r2SCAN meta-GGA run on polar orthorhombic (Pca21) Hf0.5Zr0.5O2 with Ti on 12.5% of the cation sites, stress-free, one quasi-random Hf14Zr14Ti4O64 cell, uniform polarization reversal with the polar and spacer layers swapping roles (remark: not checked against measurements) finished: reaction energy of polarization switching, E_final − E_initial, without dopant rearrangement = -1.4 meV per formula unit, P_s along c (ΔP/2) = 45.5 μC/cm²
DFT-LDA run on Hf0.5Zr0.5O2 (polar orthorhombic, Pca2_1) co-doped with La on 3.12% and Ga on 3.12% of cation sites, with charge-compensating vacancies on 1.56% of the O sublattice, stress-free, one SQS (Hf15Zr15LaGaO63), homogeneous switching, polar layers become spacers and spacers become polar (remark: not checked against measurements) finished: reaction energy of polarization switching, E_final − E_initial, without dopant rearrangement = 20.3 meV per formula unit, P_s along c (ΔP/2) = 50.4 μC/cm²
r2SCAN meta-GGA run on HfO2:(Y,Ta) in the polar Pca2₁ phase, on 12.5% and 12.5% of cation sites respectively, stress-free, one SQS (Hf24Y4Ta4O64), homogeneous switching, polar layers become spacers and spacers become polar (remark: not checked against measurements) finished: reaction energy of polarization switching, E_final − E_initial, without dopant rearrangement = -7.2 meV per formula unit, P_s along c (ΔP/2) = 50.4 μC/cm²
DFT (PBEsol) run on polar orthorhombic (Pca21) HfO2 with La on 6.25% of the cation sites and compensating vacancies on 1.56% of the O sites, stress-free, one quasi-random Hf30La2O63 cell, uniform polarization reversal with the polar and spacer layers swapping roles (remark: not checked against measurements) finished: reaction energy of polarization switching, E_final − E_initial, without dopant rearrangement = 27.7 meV per formula unit, P_s along c (ΔP/2) = 47.2 μC/cm²
r2SCAN+rVV10 run on aluminum-doped HfO2 in the polar Pca2_1 phase, Al on 6.25% of cation sites with compensating V_O on 1.56% of O sites, ε = 0% (biaxial), (111) film, Hf30Al2O63 SQS supercell, uniform P reversal, spacer and polar layers trading places (remark: not checked against measurements) finished: reaction energy of polarization switching, E_final − E_initial, without dopant rearrangement = 23.4 meV per formula unit, P_s along c (ΔP/2) = 43.0 μC/cm², spontaneous polarization in the film thickness direction = 25.1 μC/cm²
r2SCAN+rVV10 run on aluminum-doped HfO2 in the polar Pca2_1 phase, Al on 6.25% of cation sites with compensating V_O on 1.56% of O sites, stress-free, one SQS (Hf30Al2O63), homogeneous switching, polar layers become spacers and spacers become polar (remark: not checked against measurements) finished: reaction energy of polarization switching, E_final − E_initial, without dopant rearrangement = 23.3 meV per formula unit, P_s along c (ΔP/2) = 44.9 μC/cm²
r2SCAN meta-GGA run on HfO2:(Gd,Nb) in the polar Pca2₁ phase, on 3.12% and 3.12% of cation sites respectively, stress-free, one SQS (Hf30GdNbO64), homogeneous switching, polar layers become spacers and spacers become polar (remark: not checked against measurements) finished: reaction energy of polarization switching, E_final − E_initial, without dopant rearrangement = 0.6 meV per formula unit, P_s along c (ΔP/2) = 51.8 μC/cm²
r2SCAN meta-GGA run on Hf0.5Zr0.5O2 (polar orthorhombic, Pca2_1) co-doped with Ga on 3.12% and Sc on 3.12% of cation sites, with charge-compensating vacancies on 1.56% of the O sublattice, stress-free, one SQS (Hf15Zr15GaScO63), homogeneous switching, polar layers become spacers and spacers become polar (remark: not checked against measurements) finished: reaction energy of polarization switching, E_final − E_initial, without dopant rearrangement = 19.1 meV per formula unit, P_s along c (ΔP/2) = 46.5 μC/cm²
r2SCAN+rVV10 run on Hf0.5Zr0.5O2:(Y,Nb) in the polar Pca2₁ phase, on 12.5% and 12.5% of cation sites respectively, stress-free, one SQS (Hf12Zr12Y4Nb4O64), homogeneous switching, polar layers become spacers and spacers become polar (remark: not checked against measurements) finished: reaction energy of polarization switching, E_final − E_initial, without dopant rearrangement = -7.1 meV per formula unit, P_s along c (ΔP/2) = 52.5 μC/cm²
r2SCAN meta-GGA run on polar orthorhombic (Pca21) ZrO2 with Ta on 3.12% of the cation sites and N on 1.56% of the anion sites, stress-free, one SQS (Zr31TaO63N), homogeneous switching, polar layers become spacers and spacers become polar (remark: not checked against measurements) finished: reaction energy of polarization switching, E_final − E_initial, without dopant rearrangement = 5.7 meV per formula unit, P_s along c (ΔP/2) = 51.8 μC/cm²
DFT (PBEsol) run on polar orthorhombic (Pca21) HfO2 with Lu on 6.25% of the cation sites and Ta on 6.25% of the cation sites, stress-free, one quasi-random Hf28Lu2Ta2O64 cell, uniform polarization reversal with the polar and spacer layers swapping roles (remark: not checked against measurements) finished: reaction energy of polarization switching, E_final − E_initial, without dopant rearrangement = -1.2 meV per formula unit, P_s along c (ΔP/2) = 54.3 μC/cm²
DFT (PBEsol) run on HfO2 (polar orthorhombic, Pca2_1) co-doped with La on 6.25% and Al on 6.25% of cation sites, with charge-compensating vacancies on 3.12% of the O sublattice, stress-free, one SQS (Hf28La2Al2O62), homogeneous switching, polar layers become spacers and spacers become polar (remark: not checked against measurements; the polar phase is strongly distorted; includes an atom's hop to another site) finished: reaction energy of polarization switching, E_final − E_initial, without dopant rearrangement = 9.7 meV per formula unit, P_s along c (ΔP/2) = 42.7 μC/cm²
DFT (PBEsol) run on HfO2:(Gd,Nb) in the polar Pca2₁ phase, on 6.25% and 6.25% of cation sites respectively, zero stress, one Hf28Gd2Nb2O64 SQS supercell, coherent switching path through the t-phase (remark: not checked against measurements) finished: reaction energy of polarization switching, E_final − E_initial, without dopant rearrangement = -3.5 meV per formula unit, P_s along c (ΔP/2) = 53.9 μC/cm²
DFT-LDA run on polar orthorhombic (Pca21) Hf0.5Zr0.5O2 with Ga on 6.25% of the cation sites and F on 3.12% of the anion sites, stress-free, one SQS (Hf15Zr15Ga2O62F2), homogeneous switching, polar layers become spacers and spacers become polar (remark: not checked against measurements) finished: reaction energy of polarization switching, E_final − E_initial, without dopant rearrangement = 36.3 meV per formula unit, P_s along c (ΔP/2) = 50.5 μC/cm²
r2SCAN meta-GGA run on Zr-doped polar orthorhombic (Pca2_1) HfO2 with Zr on 50% of cation sites, the dopants filling adjacent cation planes normal to the polar phase's c axis in turn, unclamped Hf16Zr16O64 supercell, homogeneous polarization inversion that interconverts the polar and nonpolar layers (remark: not checked against measurements) finished: reaction energy of polarization switching, E_final − E_initial, without dopant rearrangement = 0.0 meV per formula unit, P_s along c (ΔP/2) = 51.9 μC/cm²
DFT-LDA run on boron-doped ZrO2 in the polar Pca2_1 phase, B on 6.25% of cation sites with compensating V_O on 1.56% of O sites, zero stress, one Zr30B2O63 SQS supercell, coherent switching path through the t-phase (remark: not checked against measurements; the tetragonal structure is distorted) finished: reaction energy of polarization switching, E_final − E_initial, without dopant rearrangement = 5.7 meV per formula unit, P_s along c (ΔP/2) = 47.4 μC/cm²
DFT-LDA run on polar Pca2₁ phase of HfO2 with 6.25 cat.% Si, ε = -1% (biaxial), (111) film, Hf30Si2O64 SQS supercell, uniform P reversal, spacer and polar layers trading places (remark: not checked against measurements) finished: reaction energy of polarization switching, E_final − E_initial, without dopant rearrangement = 0.0 meV per formula unit, P_s along c (ΔP/2) = 42.2 μC/cm²
DFT (PBEsol) run on polar orthorhombic (Pca21) ZrO2 with Sn on 3.12% of the cation sites, stress-free, one quasi-random Zr31SnO64 cell, uniform polarization reversal with the polar and spacer layers swapping roles (remark: not checked against measurements) finished: reaction energy of polarization switching, E_final − E_initial, without dopant rearrangement = -0.1 meV per formula unit, P_s along c (ΔP/2) = 53.4 μC/cm²
DFT-LDA run on Hf0.5Zr0.5O2:(La,Ta) in the polar Pca2₁ phase, on 12.5% and 12.5% of cation sites respectively, stress-free, one SQS (Hf12Zr12La4Ta4O64), homogeneous switching, polar layers become spacers and spacers become polar (remark: not checked against measurements; the polar phase is strongly distorted) finished: reaction energy of polarization switching, E_final − E_initial, without dopant rearrangement = -14.8 meV per formula unit, P_s along c (ΔP/2) = 49.2 μC/cm²
DFT-LDA run on polar Pca2₁ phase of Hf0.5Zr0.5O2 with 6.25 cat.% Ge, ε = +2% (biaxial), (001) film, Hf15Zr15Ge2O64 SQS supercell, uniform P reversal, spacer and polar layers trading places (remark: not checked against measurements) finished: reaction energy of polarization switching, E_final − E_initial, without dopant rearrangement = -0.3 meV per formula unit, P_s along c (ΔP/2) = 41.1 μC/cm²
r2SCAN meta-GGA run on ZrO2:(Lu,Ta) in the polar Pca2₁ phase, on 6.25% and 6.25% of cation sites respectively, zero stress, one Zr28Lu2Ta2O64 SQS supercell, coherent switching path through the t-phase (remark: not checked against measurements) finished: reaction energy of polarization switching, E_final − E_initial, without dopant rearrangement = -2.7 meV per formula unit, P_s along c (ΔP/2) = 51.4 μC/cm²
r2SCAN meta-GGA run on polar Pca2₁ phase of ZrO2 with 6.25 cat.% Ti, (001) layer under equibiaxial strain of +1%, one Zr30Ti2O64 special quasi-random cell, domain-wall-free polarization reversal through the tetragonal phase (remark: not checked against measurements; the tetragonal structure is distorted) finished: reaction energy of polarization switching, E_final − E_initial, without dopant rearrangement = 3.6 meV per formula unit, P_s along c (ΔP/2) = 43.5 μC/cm²
DFT (PBEsol) run on yttrium-doped Hf0.5Zr0.5O2 in the polar Pca2_1 phase, Y on 6.25% of cation sites with compensating V_O on 1.56% of O sites, (001) layer under equibiaxial strain of +3%, one Hf15Zr15Y2O63 special quasi-random cell, domain-wall-free polarization reversal through the tetragonal phase (remark: not checked against measurements; the tetragonal structure is no minimum here, so the path may pass by others) finished: reaction energy of polarization switching, E_final − E_initial, without dopant rearrangement = 12.5 meV per formula unit, P_s along c (ΔP/2) = 37.9 μC/cm²
r2SCAN+rVV10 run on Hf0.5Zr0.5O2:(Gd,Ta) in the polar Pca2₁ phase, on 3.12% and 3.12% of cation sites respectively, stress-free, one SQS (Hf15Zr15GdTaO64), homogeneous switching, polar layers become spacers and spacers become polar (remark: not checked against measurements) finished: reaction energy of polarization switching, E_final − E_initial, without dopant rearrangement = -0.2 meV per formula unit, P_s along c (ΔP/2) = 53.5 μC/cm²
DFT (PBEsol) run on polar Pca2₁ phase of Hf0.5Zr0.5O2 with 6.25 cat.% Ti, (001) layer under equibiaxial strain of +2%, one Hf15Zr15Ti2O64 special quasi-random cell, domain-wall-free polarization reversal through the tetragonal phase (remark: not checked against measurements; the tetragonal structure is no minimum here, so the path may pass by others) finished: reaction energy of polarization switching, E_final − E_initial, without dopant rearrangement = 2.6 meV per formula unit, P_s along c (ΔP/2) = 44.1 μC/cm²
r2SCAN meta-GGA run on wurtzite AlN with Ca on 8.33% of the cation sites and Si on 8.33% of the cation sites, (0001) film at -3% biaxial strain, one quasi-random Al40Ca4Si4N48 cell, uniform polarization reversal through the layered hexagonal structure (remark: not checked against measurements) finished: reaction energy of polarization switching, E_final − E_initial, without dopant rearrangement = 1.0 meV per formula unit, P_s along c (ΔP/2) = 146.7 μC/cm²
r2SCAN meta-GGA run on magnesium-doped HfO2 in the polar Pca2_1 phase, Mg on 3.12% of cation sites with compensating V_O on 1.56% of O sites, ε = -1% (biaxial), (111) film, Hf31MgO63 SQS supercell, uniform P reversal, spacer and polar layers trading places (remark: not checked against measurements) finished: reaction energy of polarization switching, E_final − E_initial, without dopant rearrangement = 21.4 meV per formula unit, P_s along c (ΔP/2) = 50.9 μC/cm²
r2SCAN+rVV10 run on orthorhombic (oIII, Pca2_1) Hf0.25Zr0.75O2 with 4.69% of its oxygen sites left vacant without charge compensation, stress-free, one SQS (Zr24Hf8O61), homogeneous switching, polar layers become spacers and spacers become polar (remark: not checked against measurements; an electronic state is unsure; a structure wasn't relaxed in its final electronic state) finished: reaction energy of polarization switching, E_final − E_initial, without dopant rearrangement = 22.7 meV per formula unit
r2SCAN+rVV10 run on magnesium-doped Hf0.5Zr0.5O2 in the polar Pca2_1 phase, Mg on 3.12% of cation sites with compensating V_O on 1.56% of O sites, stress-free, one SQS (Zr16Hf15MgO63), homogeneous switching, polar layers become spacers and spacers become polar (remark: not checked against measurements) finished: reaction energy of polarization switching, E_final − E_initial, without dopant rearrangement = 17.7 meV per formula unit, P_s along c (ΔP/2) = 50.6 μC/cm²
DFT (PBEsol) run on polar Pca2₁ phase of Hf0.5Zr0.5O2 with 6.25 cat.% Sn, stress-free, one SQS (Hf15Zr15Sn2O64), homogeneous switching, polar layers become spacers and spacers become polar (remark: not checked against measurements) finished: reaction energy of polarization switching, E_final − E_initial, without dopant rearrangement = 0.1 meV per formula unit, P_s along c (ΔP/2) = 52.7 μC/cm²
r2SCAN+rVV10 run on Hf0.5Zr0.5O2:(Gd,Ta) in the polar Pca2₁ phase, on 12.5% and 12.5% of cation sites respectively, stress-free, one SQS (Hf12Zr12Gd4Ta4O64), homogeneous switching, polar layers become spacers and spacers become polar (remark: not checked against measurements) finished: reaction energy of polarization switching, E_final − E_initial, without dopant rearrangement = -10.8 meV per formula unit, P_s along c (ΔP/2) = 52.4 μC/cm²
DFT-LDA run on polar orthorhombic (Pca21) HfO2 with Pb on 3.12% of the cation sites and compensating vacancies on 1.56% of the O sites, stress-free, one quasi-random Hf31PbO63 cell, uniform polarization reversal with the polar and spacer layers swapping roles (remark: not checked against measurements) finished: reaction energy of polarization switching, E_final − E_initial, without dopant rearrangement = 27.2 meV per formula unit, P_s along c (ΔP/2) = 53.7 μC/cm²